DFT results

Al3Zr [I4/mmm], antisite disorder, D023 structure, long-range order parameter 0.90, where 1 is ordered and 0 random, atoms at rest, averaged over directions
functional: LDA + Kubo-Greenwood on PBEsol geometries
remark: not checked against measurements
residual resistivity: 121 μΩ cm

Al3 Sc1 [Pm-3m, cubic], randomly distributed C interstitials, N<sub>defects</sub>/N<sub>sites</sub> = 5.8/100, static ions, directional average
functional: r²SCAN + Kubo-Greenwood on PBEsol geometries
remark: not checked against measurements
residual resistivity: 74.2 μΩ cm
residual resistivity per defect concentration: 13 μΩ cm per % of sites

MoSi2 [I4/mmm], randomly placed interstitial H atoms, 12.2 per 100 lattice sites, atoms at rest, averaged over directions
functional: r²SCAN + Kubo-Greenwood on PBEsol geometries
remark: not checked against measurements; may be somewhat high, as the method gives the perfect crystal a resistivity too; the host has few or slow carriers, so it may be off severalfold
residual resistivity: 15.4 μΩ cm
residual resistivity per defect concentration: 1.3 μΩ cm per % of sites

Hf1 N1 [Fm-3m, cubic], C randomly substituted for N, 24% of N sites, equivalent to 12.0 per 100 total lattice sites, no thermal vibrations, isotropic average
functional: r²SCAN + Kubo-Greenwood on PBEsol geometries
remark: not checked against measurements
residual resistivity: 7.8 μΩ cm
residual resistivity per defect concentration: 0.65 μΩ cm per % of sites